DFT results

The (2 0 1) face of Ta$_{3}$GdO$_{9}$ in No. 12 (Gd-terminated, with 2 O beneath, from the bulk band edges) was studied in r²SCAN, where its CBM depth below vacuum equals 3.4 eV.

Within HSE06, the (010) surface of VP4 in C2/c (ending in 2 P over 2 P and V, from the bulk band edges) is found to have a CBM depth below vacuum of 4.2 eV.

The (1 1 0) face of BaNiS$_{2}$O$_{8}$ in No. 12 (O-terminated, with S, O and 2 O beneath, from the bulk band edges) was studied in r2SCAN+U, where its CBM depth below vacuum equals 4.6 eV.

The (11-1) surface of AgCuCrF6 in C2/c (ending in half a plane of Ag over F and Cu, from the bulk band edges) was studied in r2SCAN+U, where its CBM depth below vacuum equals 5.3 eV.

The (10$\bar{1}$1) face of SrMnS$_{2}$O$_{8}$ in No. 148 (O-terminated, with half a plane of Mn and O beneath, from the bulk band edges) was studied in r2SCAN+U, where its CBM depth below vacuum equals 2.0 eV.

The (1 $\bar{1}$ 0) face of Ag$_{2}$CaF$_{6}$ in No. 2 (F-terminated, with F, F and CaAg$_{2}$ beneath, from the bulk band edges) was studied in r2SCAN+rVV10, where its CBM depth below vacuum equals 6.9 eV.

Within r²SCAN, a (001)-oriented surface of Ga(SO₄)F in P1̄, no. 2 (terminated by a half-occupied layer of Ga over O, from the bulk band edges) is found to have a CBM depth below vacuum of 4.3 eV.

Within HSE06, the (0 0 1) face of magnesium orthotitanate in No. 91 (terminated by half a plane of Mg, with O beneath, from the bulk band edges) is found to have a CBM depth below vacuum of 2.0 eV.

The (0001) face of ordered W$_{0.25}$Mo$_{0.75}$Se$_{2}$ in No. 187 (Se-terminated, with W beneath, from the bulk band edges) was studied in r2SCAN+rVV10, where its CBM depth below vacuum equals 4.1 eV.

The (1 0 0) face of CaScO$_{5}$As in No. 15 (O-terminated, with O and CaScOAs beneath, from the bulk band edges) was studied in HSE06, where its CBM depth below vacuum equals 2.7 eV.

Within HSE06, the (0 1 1) face of C$_{6}$H$_{8}$Cl$_{2}$O$_{4}$Pb$_{2}$ in No. 14 (Cl-terminated, with Cl, half a plane of Pb, H, HO, H$_{5}$O, C, PbH, C$_{3}$O, C, CO and Cl beneath, from the bulk band edges) is found to have a CBM depth below vacuum of 2.9 eV.

Within HSE06, the (1110) face of ordered Hg$_{0.4}$Cd$_{0.4}$Zn$_{0.2}$Se in No. 119 (Hg$_{2}$Cd$_{2}$ZnSe$_{5}$-terminated, with Hg$_{2}$Cd$_{2}$ZnSe$_{5}$ beneath, from the bulk band edges) is found to have a CBM depth below vacuum of 5.1 eV.

The (2 0 $\bar{1}$) face of Li$_{2}$SeO$_{4}$·H$_{2}$O in No. 4 (terminated by 2 H (out of O2H2), with O (out of O2H2), O, LiO, LiSe, H2O (out of O2H2), 2 O, 2 O (out of O2H2) and LiSe beneath, from the bulk band edges) was studied in r²SCAN, where its CBM depth below vacuum equals 2.5 eV.

The (0 0 1) face of cesium fluorosulfate in No. 14 (OF-terminated, with 2 O beneath, from the bulk band edges) was studied in r²SCAN, where its CBM depth below vacuum equals 0.9 eV.

Within HSE06, the (1 1 0) face of ordered Ba$_{0.5}$Ca$_{0.5}$Ga$_{2}$O$_{4}$ in No. 44 (terminated by half a plane of Ba, with GaO beneath, from the bulk band edges) is found to have a CBM depth below vacuum of 2.5 eV.

Within r2SCAN+rVV10, the (0 0 1) face of In$_{2}$CuAgSe$_{4}$ in No. 82 (terminated by half a plane of CuIn, with 2 Se beneath, from the bulk band edges) is found to have a CBM depth below vacuum of 4.5 eV.

Within HSE06, the (1 0 $\bar{1}$) face of CuZnO$_{3}$H$_{3}$Cl in No. 11 (Zn-terminated, with Cl beneath, from the bulk band edges) is found to have a CBM depth below vacuum of 3.4 eV.

Within r²SCAN, the (010) surface of CuCo3(PO4)4 in Pm (ending in O over O and CuCoP2O4, from the bulk band edges) is found to have a CBM depth below vacuum of 7.9 eV.

Within r²SCAN, the (1 0 $\bar{1}$) face of metavariscite AlPO$_{4}$·2H$_{2}$O (terminated by H (out of OH), with O (out of AlPO$_{3}$H), H, O (out of OH), H (out of OH), O, AlPO$_{2}$H (out of AlPO$_{3}$H), OH, O (out of OH) and AlPO$_{3}$H beneath, from the bulk band edges) is found to have a CBM depth below vacuum of 1.1 eV.

Within r²SCAN, the (100) surface of Ga8As7P in F-43m (ending in half a plane of Ga over As3P, from the bulk band edges) is found to have a CBM depth below vacuum of 3.7 eV.

Within r²SCAN, the (11$\bar{2}$2) face of benitoite-type BaSi$_{4}$O$_{9}$ (O-terminated, with 2 O, SiO, O, O and Si beneath, from the bulk band edges) is found to have a CBM depth below vacuum of 2.6 eV.

Within HSE06, the (1 0 0) face of HfAl$_{2}$O$_{5}$ in No. 63 (HfAl2O5-terminated, with HfAl2O5 beneath, from the bulk band edges) is found to have a CBM depth below vacuum of 0.3 eV.

Within HSE06, the (0 1 0) face of double perovskite GdSr$_{2}$SbO$_{6}$ (O-terminated, with O and SrO beneath, from the bulk band edges) is found to have a CBM depth below vacuum of 1.6 eV.

Within r2SCAN+rVV10, the (01$\bar{1}$2) face of ScY$_{2}$LaSe$_{6}$ in No. 146 (terminated by 2 Se, with La beneath, from the bulk band edges) is found to have a CBM depth below vacuum of 3.3 eV.